| Formula | Case | Theory | Remark | Electric quadrupole coupling constant C_Q of the ²H nucleus [MHz] | Asymmetry parameter of the nuclear quadrupole interaction |
|---|---|---|---|---|---|
| amorphous InGaZnO4 generated with a cooling rate of 3 K/ps | H atom (of a hydroxyl; nearest O at 0.993 and 1.71 Å; its O has Ga at 1.97 Å (which has 4 O), In at 2.23 Å (5 O), In at 2.58 Å (6 O)) at interstitial H (charge -1; as a hydroxyl; nearest metals Ga at 2.3 Å, Ga at 2.5 Å, In at 2.7 Å, In at 2.9 Å and Ga at 2.9 Å) | LAK on r2SCAN geometries | such values missed their lab check, which had only other elements; a learned potential made the glass; it may ionize in a larger cell; metals trap two of the electrons, and in HSE06 such forms are almost never as stable as charge +1; includes a lasting rearrangement of the glass | 0.213 | 0.09 |